DFT results

amorphous Hf-doped La$_2$O$_3$ (15 cation % Hf); r2SCAN+rVV10 (remark: a learned potential made the glass); dens. 6.588 g cm⁻³; elastic modulus 81.2 GPa; mean cation coordination number 6.33; average bond length 2.404 Å; energy of formation from the elements -3.69 eV/atom
amorphous As5Te88Se7; r2SCAN+rVV10 (remark: a learned potential made the glass); dens. 5.704 g cm⁻³; elastic modulus 19.3 GPa; mean coordination number (MCN) 2.31; average bond length 2.810 Å; energy of formation from the elements 0.121 eV/atom
amorphous Hf52Si28Nb20 oxide; r2SCAN+rVV10 (remark: a learned potential made the glass); dens. 6.061 g cm⁻³; elastic modulus 88.7 GPa; mean cation coordination number 5.44; average bond length 1.970 Å; energy of formation from the elements -3.30 eV/atom
amorphous Y86La14 oxide; r2SCAN+rVV10 (remark: a learned potential made the glass); dens. 5.271 g cm⁻³; elastic modulus 109 GPa; mean cation coordination number 6.00; average bond length 2.302 Å; energy of formation from the elements -3.78 eV/atom
amorphous Hf78Y22 oxynitride with 47% N; r2SCAN+rVV10 (remark: a learned potential made the glass); dens. 8.780 g cm⁻³; elastic modulus 144 GPa; mean cation coordination number 5.78; average bond length 2.177 Å; energy of formation from the elements -2.76 eV/atom
amorphous ITO (In:Sn = 77:23); r2SCAN+rVV10 (remark: a learned potential made the glass); dens. 6.800 g cm⁻³; elastic modulus 112 GPa; mean cation coordination number 5.69; average bond length 2.134 Å; energy of formation from the elements -1.78 eV/atom
amorphous Al55Ca26Si19 oxide; r2SCAN+rVV10 (remark: a learned potential made the glass); dens. 2.897 g cm⁻³; elastic modulus 96.5 GPa; mean cation coordination number 4.73; average bond length 1.961 Å; energy of formation from the elements -3.23 eV/atom
amorphous Si$_{26.9}$La$_{9.8}$Ti$_{2.3}$O$_{36.6}$N$_{24.4}$; a learned potential; dens. 3.877 g cm⁻³; atom density 74.10 atoms/nm³; mean cation coordination number 4.846
amorphous germanium-antimony-selenium (14 at.% Ge, 25 at.% Sb and 61 at.% Se); a learned potential; dens. 4.739 g cm⁻³; atom density 32.15 atoms/nm³; average CN 2.64
amorphous Zr$_{15.4}$La$_{9.5}$Al$_{8.7}$Hf$_{5.9}$O$_{41.8}$N$_{18.8}$; r2SCAN+rVV10 (remark: a learned potential made the glass); dens. 5.888 g cm⁻³; elastic modulus 111 GPa; mean cation coordination number 5.60; average bond length 2.189 Å; energy of formation from the elements -2.92 eV/atom
amorphous Sn-Zn-Ga-O (cation ratio Sn:Zn:Ga = 58:28:14); r2SCAN+rVV10 (remark: a learned potential made the glass); dens. 6.149 g cm⁻³; elastic modulus 121 GPa; mean cation coordination number 5.27; average bond length 2.028 Å; energy of formation from the elements -1.75 eV/atom
amorphous B-Si-O (cation ratio B:Si = 56:44); r2SCAN+rVV10 (remark: a learned potential made the glass); dens. 2.061 g cm⁻³; elastic modulus 39.8 GPa; mean cation coordination number 3.44; average bond length 1.495 Å; energy of formation from the elements -2.73 eV/atom
amorphous Sb27Sn8Se65; r2SCAN+rVV10 (remark: a learned potential made the glass); dens. 5.148 g cm⁻³; elastic modulus 19.8 GPa; average bond length 2.634 Å; energy of formation from the elements -0.193 eV/atom
amorphous Si-Zr-Al-O (cation ratio Si:Zr:Al = 58:24:18); r2SCAN+rVV10 (remark: a learned potential made the glass); dens. 3.035 g cm⁻³; elastic modulus 77.2 GPa; mean cation coordination number 4.41; average bond length 1.789 Å; energy of formation from the elements -3.12 eV/atom
amorphous Sb21S79; r2SCAN+rVV10 (remark: a learned potential made the glass); dens. 3.117 g cm⁻³; elastic modulus 15.0 GPa; average bond length 2.331 Å; energy of formation from the elements -0.0332 eV/atom
amorphous Hf-Zr-Al-O (cation ratio Hf:Zr:Al = 54:33:13); r2SCAN+rVV10 (remark: a learned potential made the glass); dens. 7.550 g cm⁻³; elastic modulus 152 GPa; mean cation coordination number 6.25; average bond length 2.080 Å; energy of formation from the elements -3.65 eV/atom